Calculated properties

crystal  space group  experiment  theory  remark  result
monoclinic CuO  C2/c  -  MS2  in its own antiferromagnetic order  magnetic moment per atom 0.00 μ_B/atom
Bi4Si3O12  I-43d  static permittivity 13.3 (ceramic, at 15 GHz, sintered tape)  r2SCAN0  -  static εr 14.1